Computed values

Crystal & Space group & Theory & Result \\
\hline
GaAuTe$_2$ & P$\bar{3}$m1 & r2SCAN & density of states within about 0.2 eV of the Fermi level 0.430 states/eV per atom; mean Fermi velocity 7.350 10⁵ m/s \\
Ru$_6$NbAl & P4/mmm & WC & density of states within about 0.2 eV of the Fermi level 1.316 states/eV per atom \\